the sublimation Hf2(hmds)2(NMe2)4Cl2(s) → Hf2(hmds)2(NMe2)4Cl2(g), molecular crystal, space group C2/c, 2 formula units per primitive cell / r2SCAN-D4//rev-vdW-DF2 (remark: the same calculation in rev-vdW-DF2 missed its lab check on differences between like compounds) / ΔE_sub (static, no vibrations): 146.0 kJ/mol / ΔH_subl at 298 K (est., static energy less 2RT): 141.0 kJ/mol / ΔE_disp (D4 part of the static sublimation energy): 111.3 kJ/mol
crystalline W(C6H6)2, molecular crystal, space group Pa-3, 4 formula units per primitive cell, hypothetical packing copied from the Cr analogue / r2SCAN+rVV10//rev-vdW-DF2 (remark: the same calculation in rev-vdW-DF2 missed its lab check on differences between like compounds; the crystal wasn't fully relaxed) / ΔE_sub (static, no vibrations): 108.1 kJ/mol / molar sublimation enthalpy Δ_subH_m(298 K): 103.2 kJ/mol
sublimation Zn2(C8H18NO)2(Et)2(s) → Zn2(C8H18NO)2(Et)2(g) (C8H18NO has SMILES CC(CC(C)(C)[O-])N(C)C), molecular solid, space group: P-1, formula units per primitive cell: 1 / r2SCAN+rVV10//rev-vdW-DF2 (remark: the same calculation in rev-vdW-DF2 missed its lab check on differences between like compounds) / ΔE_sub (static, no vibrations): 146.8 kJ/mol / molar sublimation enthalpy Δ_subH_m(298 K): 143.3 kJ/mol
solid Ti(C5H5)(C3H3N2)Cl2 (C3H3N2 has SMILES c1cn[n-]c1), crystalline molecular solid, Pbca phase, Z = 8 per primitive cell / r2SCAN-D4//rev-vdW-DF2 (remark: the same calculation in rev-vdW-DF2 missed its lab check on differences between like compounds) / ΔE_sub (static, no vibrations): 98.7 kJ/mol / ΔH_subl at 298 K (est., static energy less 2RT): 93.7 kJ/mol / ΔE_disp (D4 part of the static sublimation energy): 52.3 kJ/mol
sublimation 1/3 Ga3(CH4N)3H6(s) → GaCH6N(g) (CH4N has SMILES C[NH-]), molecular crystal, space group Pna21, 4 formula units per primitive cell / rev-vdW-DF2 (remark: this method missed its lab check on differences between like compounds; this functional's sublimation energies depend on the pseudopotentials) / ΔE_sub (static, no vibrations): 133.7 kJ/mol / ΔH_subl at 298 K (est., static energy less 2RT): 128.7 kJ/mol
solid Ru(C5Me5)(C10H11) (C10H11 has SMILES [CH2-]C(C)=Cc1ccccc1), molecular crystal, space group P21/c, 4 formula units per primitive cell / r2SCAN+rVV10//rev-vdW-DF2 (remark: the same calculation in rev-vdW-DF2 missed its lab check on differences between like compounds) / ΔE_sub (static, no vibrations): 125.4 kJ/mol / ΔH_subl at 298 K (est., static energy less 2RT): 120.5 kJ/mol
sublimation 1/2 Ga2(C5H8N3)2(Me)4(s) → GaC7H14N3(g) (C5H8N3 has SMILES C1CN2CC[N-]C2=N1), hypothetical molecular crystal built by substitution in the Al analogue's structure, P-1, 2 f.u. in the primitive cell, crystallographic disorder replaced by an ordered arrangement / PBE0-D4//rev-vdW-DF2 (remark: the same calculation in rev-vdW-DF2 missed its lab check on differences between like compounds) / ΔE_sub (static, no vibrations): 199.6 kJ/mol / ΔH_subl at 298 K (est., static energy less 2RT): 194.7 kJ/mol
solid Zr(thd)3(NO3), molecular crystal, space group P-1, 2 formula units per primitive cell, hypothetical packing copied from the Hf analogue, an ordered model of a disordered crystal / rev-vdW-DF2 (remark: this method missed its lab check on differences between like compounds; this functional's sublimation energies depend on the pseudopotentials) / ΔE_sub (static, no vibrations): 171.4 kJ/mol / ΔH_subl at 298 K (est., static energy less 2RT): 166.4 kJ/mol / static sublimation energy without molecular relaxation: 185.5 kJ/mol / monomer relaxation energy E(optimized) − E(crystal geometry): -14.2 kJ/mol
crystalline BCl3, crystalline molecular solid, P63/m symmetry, primitive-cell Z = 2 / rev-vdW-DF2 (remark: this method missed its lab check on differences between like compounds; this functional's sublimation energies depend on the pseudopotentials) / ΔE_sub (static, no vibrations): 41.4 kJ/mol / molar sublimation enthalpy Δ_subH_m(298 K): 36.5 kJ/mol / static sublimation energy without molecular relaxation: 41.4 kJ/mol / monomer relaxation energy E(optimized) − E(crystal geometry): 0.0 kJ/mol
solid Zr(C9H18N2O)2 (C9H18N2O has SMILES CC1(C)C[N-]CCOCC[N-]C1), crystalline molecular solid, P21/c symmetry, primitive-cell Z = 4 / r2SCAN+rVV10//rev-vdW-DF2 (remark: the same calculation in rev-vdW-DF2 missed its lab check on differences between like compounds) / ΔE_sub (static, no vibrations): 152.8 kJ/mol / ΔH_subl at 298 K (est., static energy less 2RT): 147.9 kJ/mol
Ga2I6 sublimation to GaI3 vapor (per 1/2 mol of Ga2I6), crystalline molecular solid, P21/c symmetry, primitive-cell Z = 2 / r2SCAN-D4//rev-vdW-DF2 (remark: the same calculation in rev-vdW-DF2 missed its lab check on differences between like compounds) / ΔE_sub (static, no vibrations): 89.5 kJ/mol / molar sublimation enthalpy Δ_subH_m(298 K): 84.6 kJ/mol
solid Ga(C14H26N3)(Me)2 (C14H26N3 has SMILES CC(C)(C)NCc1ccc(CNC(C)(C)C)[n-]1), molecular crystal, space group P-1, 2 formula units per primitive cell, hypothetical packing copied from the Al analogue / r2SCAN-D4//rev-vdW-DF2 (remark: the same calculation in rev-vdW-DF2 missed its lab check on differences between like compounds) / ΔE_sub (static, no vibrations): 128.3 kJ/mol / ΔH_subl at 298 K (est., static energy less 2RT): 123.4 kJ/mol / ΔE_disp (D4 part of the static sublimation energy): 76.5 kJ/mol
solid W(C8H10)(CO)3 (C8H10 has SMILES Cc1cccc(C)c1), molecular crystal, sp. gr. P21/m, Z(primitive) = 2, assumed isotypic with the Cr analogue / r2SCAN+rVV10//rev-vdW-DF2 (remark: the same calculation in rev-vdW-DF2 missed its lab check on differences between like compounds) / ΔE_sub (static, no vibrations): 121.2 kJ/mol / molar sublimation enthalpy Δ_subH_m(298 K): 115.3 kJ/mol
solid Hf(C13H21)(C7H7) (C13H21 has SMILES CC(C)(C)c1cc[c-](C(C)(C)C)c1, C7H7 has SMILES C1=CC=C[CH-]C=C1), molecular crystal, sp. gr. P21/c, Z(primitive) = 4, assumed isotypic with the Zr analogue / r2SCAN-D4//rev-vdW-DF2 (remark: the same calculation in rev-vdW-DF2 missed its lab check on differences between like compounds) / ΔE_sub (static, no vibrations): 107.0 kJ/mol / ΔH_subl at 298 K (est., static energy less 2RT): 102.0 kJ/mol / ΔE_disp (D4 part of the static sublimation energy): 72.8 kJ/mol
solid Ga2(C11H19N2)(OMe)(Me)4 (C11H19N2 has SMILES CC(C)(C)c1cc(C(C)(C)C)[n-]n1), molecular crystal, space group P21/c, 4 formula units per primitive cell / PBE0-D4//rev-vdW-DF2 (remark: the same calculation in rev-vdW-DF2 missed its lab check on differences between like compounds) / ΔE_sub (static, no vibrations): 115.1 kJ/mol / ΔH_subl at 298 K (est., static energy less 2RT): 110.1 kJ/mol / ΔE_disp (D4 part of the static sublimation energy): 137.3 kJ/mol
the sublimation 1/3 Sn3(Me)6S3(s) → SnC2H6S(g), molecular crystal, space group P43212, 4 formula units per primitive cell / PBE0-D4//rev-vdW-DF2 (remark: the same calculation in rev-vdW-DF2 missed its lab check on differences between like compounds) / ΔE_sub (static, no vibrations): 226.9 kJ/mol / ΔH_subl at 298 K (est., static energy less 2RT): 222.0 kJ/mol
sublimation In2(C2H6NO)2(Me)4(s) → In2(C2H6NO)2(Me)4(g) (C2H6NO has SMILES CN(C)[O-]), molecular crystal, sp. gr. P21/c, Z(primitive) = 2, assumed isotypic with the Ga analogue / r2SCAN+rVV10//rev-vdW-DF2 (remark: the same calculation in rev-vdW-DF2 missed its lab check on differences between like compounds; the real compound may be bridged, and far less volatile) / ΔE_sub (static, no vibrations): 114.7 kJ/mol / molar sublimation enthalpy Δ_subH_m(298 K): 109.8 kJ/mol
sublimation Cu4(C3F5O2)4(s) → Cu4(C3F5O2)4(g) (C3F5O2 has SMILES O=C([O-])C(F)(F)C(F)(F)F), molecular crystal, P-1, Z = 2 (primitive cell), ordered model of the disordered structure / r2SCAN+rVV10//rev-vdW-DF2 (remark: the same calculation in rev-vdW-DF2 missed its lab check on differences between like compounds; the crystal's bond lengths may be wrong, to judge by measurements) / ΔE_sub (static, no vibrations): 214.1 kJ/mol / molar sublimation enthalpy Δ_subH_m(298 K): 210.4 kJ/mol
the sublimation 1/2 Mo2O2Cl8(s) → MoCl4O(g), molecular crystal, space group P-1, 1 formula unit per primitive cell / PBE0-D4//rev-vdW-DF2 (remark: the same calculation in rev-vdW-DF2 missed its lab check on differences between like compounds) / ΔE_sub (static, no vibrations): 71.1 kJ/mol / molar sublimation enthalpy Δ_subH_m(298 K): 66.2 kJ/mol
sublimation 2 Cu(O2CtBu)(s) → Cu2C10H18O4(g), one-dimensional polymer, space group P-1, primitive-cell Z = 10 / r2SCAN+rVV10//rev-vdW-DF2 (remark: the same calculation in rev-vdW-DF2 missed its lab check on differences between like compounds) / ΔE_sub (static, no vibrations): 173.8 kJ/mol / ΔH_subl at 298 K (est., static energy less 2RT): 168.8 kJ/mol
solid Zr(C6H10NO2)2(OtBu)2 (C6H10NO2 has SMILES CC([O-])=CC(=O)N(C)C), molecular crystal, space group C2/c, 2 formula units per primitive cell, hypothetical packing copied from the Ti analogue / PBE0-D4//rev-vdW-DF2 (remark: the same calculation in rev-vdW-DF2 missed its lab check on differences between like compounds) / ΔE_sub (static, no vibrations): 135.7 kJ/mol / molar sublimation enthalpy Δ_subH_m(298 K): 130.5 kJ/mol / ΔE_disp (D4 part of the static sublimation energy): 142.7 kJ/mol
solid Ga(C3H9As)Br3 (C3H9As has SMILES C[As](C)C), crystalline molecular solid, P21/m symmetry, primitive-cell Z = 2 / PBE0-D4//rev-vdW-DF2 (remark: the same calculation in rev-vdW-DF2 missed its lab check on differences between like compounds) / ΔE_sub (static, no vibrations): 121.8 kJ/mol / molar sublimation enthalpy Δ_subH_m(298 K): 117.5 kJ/mol / ΔE_disp (D4 part of the static sublimation energy): 96.3 kJ/mol
solid Zr(C13H15)(C7H7) (C13H15 has SMILES CC(C)(C)[c-]1ccc2ccccc21, C7H7 has SMILES C1=CC=C[CH-]C=C1), crystalline molecular solid, P21/c symmetry, primitive-cell Z = 4 / r2SCAN+rVV10//rev-vdW-DF2 (remark: the same calculation in rev-vdW-DF2 missed its lab check on differences between like compounds) / ΔE_sub (static, no vibrations): 137.9 kJ/mol / ΔH_subl at 298 K (est., static energy less 2RT): 133.0 kJ/mol
sublimation 1/2 Zn2(C7H14NS2)4(s) → ZnC14H28N2S4(g) (C7H14NS2 has SMILES CCCCCCNC(=S)[S-]), molecular solid, space group: P-1, formula units per primitive cell: 1 / r2SCAN-D4//rev-vdW-DF2 (remark: the same calculation in rev-vdW-DF2 missed its lab check on differences between like compounds) / ΔE_sub (static, no vibrations): 204.4 kJ/mol / ΔH_subl at 298 K (est., static energy less 2RT): 199.5 kJ/mol